{"compound": "CdMnTe2", "space_group": "Cm", "system": "(001) in-plane biaxial strain of +2%", "method": "mBJ", "magnetization M [μ_B/atom]": 0.0}
{"compound": "Co4Ga3Sn", "space_group": "R-3m", "method": "AM05", "magnetization M [μ_B/atom]": 0.2}
{"compound": "ZrMn6Ge6", "space_group": "P6/mmm", "system": "FM configuration", "method": "rVV10", "magnetization M [μ_B/atom]": 0.9}
{"compound": "FeMnSb2O8", "space_group": "Cmmm", "method": "HSE06 hybrid DFT", "magnetization M [μ_B/atom]": 0.8}
{"compound": "FeCo5Au2N2", "space_group": "I4/mmm", "method": "GGA-PBEsol", "magnetization M [μ_B/atom]": 0.9}
{"compound": "C10H24Cu2N4O8", "space_group": "P-1", "method": "LDA+U", "remark": "not the ground state", "magnetization M [μ_B/atom]": 0.0}
{"compound": "MnNF", "space_group": "Pmn21", "system": "under 2 GPa", "method": "HSE06 hybrid DFT", "magnetization M [μ_B/atom]": 0.0}
{"compound": "Mn3Ge", "space_group": "P63/mmc", "system": "under 12 GPa", "method": "DFT-LDA", "magnetization M [μ_B/atom]": 0.8, "experimental value": "Mn3Ge (D0_22, I4/mmm) at ambient pressure: saturation moment per atom 0.23 μB (298 K, composition Mn3.4Ge)"}
{"compound": "MnCo2Ge", "space_group": "Fm-3m", "system": "-1% biaxial strain in the (111) plane", "method": "GGA-PBEsol", "magnetization M [μ_B/atom]": 1.2, "experimental value": "unstrained MnCo2Ge (Fm-3m): saturation moment per atom 1.27 μB (magnetisation measurement)"}
{"compound": "CsRbMgCrH6", "space_group": "P3m1", "system": "FM ordering", "method": "DFT-LDA", "magnetization M [μ_B/atom]": 0.2}
{"compound": "Co3N", "space_group": "P6322", "system": "ferromagnetic (0001) planes stacked antiferromagnetically", "method": "r2SCAN meta-GGA", "magnetization M [μ_B/atom]": 0.0}
{"compound": "TiCr2Ag9", "space_group": "P4/mmm", "method": "HSE06 hybrid DFT", "magnetization M [μ_B/atom]": 1.0}
{"compound": "La2CrCu3P4", "space_group": "P-4m2", "method": "GGA-PBEsol", "magnetization M [μ_B/atom]": 0.4}
{"compound": "Mo2Mn", "space_group": "I4/mmm", "method": "HSE06 hybrid DFT", "remark": "not the ground state", "magnetization M [μ_B/atom]": 0.9}
{"compound": "Mg4HfZrFe2Rh8", "space_group": "I4/mmm", "method": "GGA-PBEsol", "magnetization M [μ_B/atom]": 0.5}
{"compound": "FeCoPd4Mn10", "space_group": "C2/m", "method": "r2SCAN meta-GGA", "remark": "doubtful: it relaxed to a cell whose proportions differ from the given one's by over 8%", "magnetization M [μ_B/atom]": 1.7}